Calculated properties

Q: What does DFT (PBEsol) give for orthorhombic AgFrO₂ (Cmcm)?
A: The mean electronic relative permittivity is 4.180 and the long-wavelength refractive index (mean over directions) is 2.045.

Q: What does DFT (PBEsol) give for tetragonal AgAsNa₂Se₄ (I4̄) (using the Na₂AgAsS₄ cell parameters) (remark: doubtful)?
A: The mean electronic relative permittivity is 10.75 and the long-wavelength refractive index (mean over directions) is 3.279.